{"formula": "Sn-site Ag in free-standing 1T-SnS2 single layer", "xc": "dielectric-dependent range-separated hybrid r2SCAN", "remark": "the defect holds the carrier little better than the perfect sheet does; the same atoms are lower as another defect; such values missed their lab check", "transition level ε(2+/+) measured from the VBM [eV]": 0.27, "transition level ε(2+/+) measured down from the CBM [eV]": 3.31, "absolute (+2/+1) transition level (vacuum level = 0) [eV]": -7.76}
{"formula": "monoclinic HfO2", "sg": "P21/c", "case": "Os on Hf's site, net spin 3 μB at charge +1 and 2 μB at charge 0", "xc": "r²SCAN", "remark": "this method missed its lab check", "transition level ε(+/0) measured from the VBM [eV]": 2.09, "donor ionization energy (+/0) [eV]": 2.49}
{"formula": "wurtzite aluminium nitride", "case": "Ti at the Al position", "xc": "G0W0 from r2SCAN + r2SCAN relaxation energies", "remark": "less sure for a partly filled d or f shell; the host's gap may be too narrow; not converged with the cell's size; not checked against measurements", "transition level ε(+/0) measured from the VBM [eV]": 4.05}
{"formula": "hexagonal gallium mononitride", "case": "Ga-site vacancy, lowest formation energy configuration for each q", "xc": "HSE", "remark": "the spin is unsure; not checked against measurements", "acceptor ionization energy (0/-) [eV]": 1.46, "dε(0/-1)/dP, referenced to the VBM [meV/GPa]": 2, "d[EC − ε(0/-1)]/dP [meV/GPa]": 36}
{"formula": "diamond cubic elemental silicon", "sg": "Fd-3m", "case": "complex of a vacancy and a substitutional In dopant, total spin moment of 1 μB in the 0 charge state and 2 μB in the -1 charge state", "xc": "DD-r2SCAN", "remark": "it has rearranged away from the named sites; the spin is unsure", "acceptor ionization energy (0/-) [eV]": 0.57, "transition level ε(0/-) measured down from the CBM [eV]": 0.57}
{"formula": "bixbyite scandium sesquioxide", "case": "complex of an O-site vacancy and F at the O position, lowest formation energy configuration for each q", "xc": "DD-r2SCAN", "remark": "its two charges lie on unlike sites or axes; not checked against measurements", "acceptor ionization energy (0/-) [eV]": 6.16, "dε(0/-1)/dP, referenced to the VBM [meV/GPa]": 20, "d[EC − ε(0/-1)]/dP [meV/GPa]": -12}
{"formula": "Fe-doped 2H-WSe2 monolayer (free-standing) with Fe replacing W and a neighbouring adsorbed H atom", "xc": "r2SCAN+rVV10 + spin-orbit coupling", "remark": "the same atoms are lower as another defect; such values missed their lab check", "transition level ε(+/0) measured from the VBM [eV]": 0.02, "donor ionization energy (+/0) [eV]": 1.39, "absolute (+1/0) transition level (vacuum level = 0) [eV]": -5.07, "acceptor ionization energy (0/-) [eV]": 0.87, "transition level ε(0/-) measured down from the CBM [eV]": 0.54, "absolute (0/-1) transition level (vacuum level = 0) [eV]": -4.22}
{"formula": "Mn_W–V_S complex in free-standing monolayer 2H-WS2", "xc": "r2SCAN+rVV10 + spin-orbit coupling", "remark": "such values missed their lab check", "transition level ε(-/2-) measured from the VBM [eV]": 2.40, "transition level ε(-/2-) measured down from the CBM [eV]": -0.69, "absolute (-1/-2) transition level (vacuum level = 0) [eV]": -3.32}
{"formula": "cubic diamond (carbon)", "case": "N interstitial", "xc": "G0W0 from r2SCAN + r2SCAN relaxation energies", "remark": "a lower state may be missing; the host's gap may be too narrow; not converged with the cell's size; not checked against measurements", "transition level ε(+/0) measured from the VBM [eV]": 0.99, "acceptor ionization energy (0/-) [eV]": 4.35}
{"formula": "beta-Ga2O3", "sg": "C2/m", "case": "N on O's site, on the 4i site with 3 Ga neighbours at a mean 1.87 Å", "xc": "G0W0 from r2SCAN + r2SCAN relaxation energies", "remark": "the host's gap may be too narrow; not converged with the cell's size; not checked against measurements", "acceptor ionization energy (0/-) [eV]": 3.35, "lab value": "Ga2O3 (β, C2/m): defect level above the valence band 0.165 eV (film, for N, acceptor)"}
{"formula": "interstitial La in OH-containing a-SiO2 at one OH group per six Si", "case": "averaged over cells with only the lowest-energy site of each counted", "xc": "HSE06 on r2SCAN geometries", "remark": "not checked against measurements; the glass is a bond-switching model", "transition level ε(3+/+) measured from the VBM [eV]": 2.58, "transition level ε(+/0) measured from the VBM [eV]": 6.83}
{"formula": "3R-moly disulfide", "sg": "R3m", "case": "Zn interstitial", "xc": "r2SCAN+rVV10 with HSE06 band edges", "remark": "a lower state may be missing", "transition level ε(2+/+) measured from the VBM [eV]": 0.70, "transition level ε(2+/+) measured down from the CBM [eV]": 0.72, "transition level ε(+/0) measured from the VBM [eV]": 1.02, "donor ionization energy (+/0) [eV]": 0.41}
{"formula": "rhombohedral yttrium oxide fluoride", "case": "Zn interstitial", "xc": "DD-RSH-CAM", "remark": "a lower state may be missing; the host's gap may be too wide; this method missed its lab check", "transition level ε(2+/0) measured from the VBM [eV]": 6.06, "transition level ε(2+/0) measured down from the CBM [eV]": 2.47}
{"formula": "Sb_Mo in free-standing monolayer 2H-MoTe2", "xc": "dielectric-dependent range-separated hybrid r2SCAN", "remark": "such values missed their lab check", "acceptor ionization energy (0/-) [eV]": 1.10, "transition level ε(0/-) measured down from the CBM [eV]": 0.80, "absolute (0/-1) transition level (vacuum level = 0) [eV]": -4.30}
{"formula": "dysprosium sesquioxide", "sg": "Ia-3", "case": "C at the O position", "xc": "HSE", "remark": "a charge may not be stable; the host's gap may be too narrow; 4f levels left out", "transition level ε(4+/3+) measured from the VBM [eV]": 2.52, "transition level ε(4+/3+) measured down from the CBM [eV]": 2.96, "transition level ε(3+/2+) measured from the VBM [eV]": 2.61, "transition level ε(3+/2+) measured down from the CBM [eV]": 2.86, "transition level ε(2+/+) measured from the VBM [eV]": 3.05, "transition level ε(2+/+) measured down from the CBM [eV]": 2.43}
{"formula": "wurtzite BeO", "sg": "P63mc", "case": "interstitial F", "xc": "HSE", "remark": "a lower state may be missing; the host's gap may be too narrow; this method missed its lab check", "transition level ε(+/-) measured from the VBM [eV]": 3.30, "transition level ε(+/-) measured down from the CBM [eV]": 6.26}